According to optB88-vdW, HfSeTe (space group P3m1) (+1% uniaxial deformation along [11-20]) has an average DOS within approximately ±0.2 eV of the Fermi level of 0.190 states/eV per atom.

At the DFT (LDA) level, CsGaF4 (space group I-4m2) shows a B_0 of 34 GPa.